crystal; case; method; remark; segregation energy from a substitutional site in bulk MoSi2 (negative if bound) [eV]
Cu substituting for Si at the (114)[1-10] symmetric tilt grain boundary in C11b MoSi2; substituting for Si 0.2 Å from the boundary plane, one solute atom per 0.81 nm²; r2SCAN; not checked against measurements; -1.32